Cd5ZnS6 [Pm], point defect v_Cd[0] (site 2 of 5), 24-atom simulation cell by GGA-PBEsol (remark: doubtful) => net spin magnetic moment per cell 0.291 μB, maximum local spin moment 0.074 μB
RbH3O2 [Cc], point defect P_O (3-fold site), 1 in every 12 substituted by mBJ => net spin magnetic moment per cell 1 μB, maximum local spin moment 0.395 μB
AgInSe2 [R-3m], point defect Mn_Ag, x_Mn = 25% by PBEsol+SOC (remark: doubtful: the moment doesn't fit the electron count, so bands are partly filled on this k-mesh) => net spin magnetic moment per cell 4.96 μB, maximum local spin moment 4.262 μB, maximum on-site orbital magnetic moment (absolute value) 0.015 μB
SbSeO, S substituting for Sb in a sheet, 1 in 10 by GGA-PBEsol => net spin magnetic moment per cell 1 μB, maximum local spin moment 0.181 μB